crystal	system	method	remark	Arrhenius Ea of the reaction from the adsorbed state at 250 °C [eV]	log k (base 10, k in s⁻¹) for the surface reaction from the adsorbed state at 250 °C	log10(k_rev/s⁻¹) at 250 °C	log10 of the gross forward rate per site in s⁻¹ at 250 °C, not corrected for the reverse reaction
amorphous SiO2 surface with an OH density of 4.1 nm⁻²	reaction O-H* + Ru(tmm)(CO)3 → O-Ru(CO)3(tmm·H)* (Ru(tmm)(CO)3 = tricarbonyl(trimethylenemethane)ruthenium) at a full inhibitor layer of (3-aminopropyl)triethoxysilane (bound by APTES + H* → SiC7H18NO2* + C2H6O; 1.4 per nm²), less one molecule per cell,, in-plane cell area 1.45 nm², pressure of the gas 10 Pa	transition-state theory on HSE06-D3(BJ)//r2SCAN+rVV10	not checked against measurements; from a constrained structure, not a true saddle; one patch of a glass that a learned potential made; the slab has a lower form; with estimated vibrations	1.50	-2.5	-0.7	-8.5